When zinc blende AlN with Ga on 66.7% of the cation sites (stress-free, one quasi-random Ga32Al16N48 cell) is calculated with r2SCAN+rVV10, the a-axis lattice parameter is 4.448 Å.
When Sc-substituted wurtzite GaN (50% of all cation sites) with neighboring c-plane cation layers filled one by one (fully relaxed Ga24Sc24N48 supercell) is calculated with LDA, the a-axis lattice parameter is 3.302 Å and the c is 5.256 Å.
We ran r2SCAN on polar Pca2₁ ZrO2 containing Dy on 18.8% of cation sites together with compensating O-site vacancies on 4.69% of O sites (relaxed lattice parameters and positions (zero stress), one Zr26Dy6O61 SQS, no configurational averaging) (remark: not checked against measurements; the polar phase is strongly distorted; a more distorted form of the stress-free polar phase is lower) and found that its a-axis lattice parameter is 5.264 Å, its cell parameter b is 5.144 Å and its c is 5.180 Å.
We ran PBEsol on polar Pca2₁ HfO2 containing Gd on 6.25% of cation sites together with compensating O-site vacancies on 1.56% of O sites (relaxed lattice parameters and positions (zero stress), one Hf30Gd2O63 SQS, no configurational averaging) (remark: not checked against measurements) and found that its a-axis lattice parameter is 5.247 Å, its cell parameter b is 5.036 Å and its c is 5.074 Å.
When rutile TiO2 with 5 Zr for Ti in 8 formula units (one quasi-random cell, stress-free, space group Imm2, the ideal rutile cell's axes a ≤ b) is calculated with PBEsol (remark: not checked against measurements), the cell length a is 4.774 Å, the unit-cell edge length b is 4.774 Å, the lattice constant c is 3.129 Å, the cell volume divided by the number of formula units is 35.65 Å³ and the largest cell-angle deviation Δθ_max from 90° is 0.6 deg.
We ran r2SCAN on wurtzite GaN with In on 8.33% of the cation sites ((0001) film at -1% biaxial strain, one quasi-random Ga44In4N48 cell) (remark: not checked against measurements) and found that its a-axis lattice parameter is 3.182 Å and its c is 5.254 Å.
We ran r2SCAN+rVV10 on nitrogen-deficient layered hexagonal GaN (no buckling allowed) with Zn at a cation fraction of 6.25% compensated by vacancies at 2.08% of the nitrogen positions (relaxed lattice parameters and positions (zero stress), one Ga45Zn3N47 SQS, no configurational averaging) (remark: not checked against measurements) and found that its a-axis lattice parameter is 3.322 Å and its c is 4.663 Å.
We ran r2SCAN+rVV10 on a (110) superlattice of rutile TiO2 and SiO2 (3 and 1 cation planes in turn, stress-free, space group Pmma, the ideal rutile cell's axes a ≤ b) (remark: not checked against measurements; functionals give different space groups) and found that its cell length a is 4.529 Å, its unit-cell edge length b is 4.529 Å, its lattice constant c is 2.864 Å, its cell volume divided by the number of formula units is 29.38 Å³ and its largest cell-angle deviation Δθ_max from 90° is 0.6 deg.